Crystal  Space group  System  Method  Remark  Result
Fe2CrCSn  P4/mmm  -3% uniaxial strain along [001]  PET-OMat-S (machine-learned potential)  -  lowest optical phonon at the zone centre (negative if imaginary) 129.9 cm⁻¹
CaZrN2  R-3m, no. 166  under 3 GPa pressure  LC-ωPBE  -  calculated band gap 6.27 eV
K2LiIrCl6  I4/m, no. 87  -  PET-MAD-S 1.6 (machine-learned potential)  -  volume 23.3 Å³/atom
ScAl2N3  P3m1, no. 156  under 8 GPa pressure  PBEsol  -  lowest optical phonon at the zone centre (negative if imaginary) 107.2 cm⁻¹; mean lattice thermal conductivity at 300 K 86.38 W/(m K); lattice thermal conductivity across the c axis at 300 K 110.4 W/(m K); lattice thermal conductivity along the c axis at 300 K 38.29 W/(m K); mean lattice thermal conductivity at 300 K with a single isotope of each element 86.47 W/(m K)
In2Al3P4Sb  Cm, no. 8  -  HSE06  -  calculated band gap 1.78 eV
YTeF  Cmcm, no. 63  -  PBEsol  -  hole mass (harmonic mean over directions) 0.402 m_e; shear modulus (Hill average) 23.91 GPa; Young's modulus (Hill average) 61.52 GPa; highest zone-centre vibration of the computed cell 431.4 cm⁻¹; Poisson's ratio (Hill average) 0.287; longitudinal speed of sound in a polycrystal 3.837 km/s
CdBi4Sb4Se  R3m, no. 160  lattice fixed to that of CdIn4Sb4Se  r2SCAN  without LO-TO splitting  highest zone-center phonon frequency 164 cm-1
BaSeWO6  P3, no. 143  -  PBEsol  -  formation energy -2.04 eV/atom
SnGe2C  R3m, no. 160  (0001) plane strained biaxially by +1%  v2-sregTM  -  calculated band gap 0.00 eV
Zn2SnGeO6  R3, no. 146  -  r2SCAN  -  volume 10.6 Å³/atom
Cs3KMoWO8  P3m1, no. 156  -  rSCAN  -  mean electron effective mass 4.17 m_e
YPt2Pd  P4/mmm  -  PET-OMat-S (machine-learned potential)  without LO-TO splitting  highest zone-center phonon frequency 188 cm-1